First-principles data

Q: What does rev-vdW-DF2 give for SiH₂Cl on Rh(111) (remark: some starts fell apart, so it may be short-lived)?
A: The smallest bond length between Si of the adsorbate and Rh of the surface is 2.28 Å, the smallest bond length between Cl of the adsorbate and Rh of the surface is 2.44 Å, the d_Si–H of the adsorbed species is 1.50 Å and the d_Si–Cl of the adsorbed species is 2.21 Å.